formula  symmetry  system  functional  lattice constant a [Å]  lattice constant b [Å]  lattice constant c [Å]  density [g/cm³]  mean distance to the nearest neighbour [Å]  shortest distance from La to its first shell of neighbours [Å]
La3AsS3  P21/m, monoclinic  uniaxial strain ∥ [001]: -0.8%  HSE06  8.158  4.345  11.58  4.832  2.842  2.727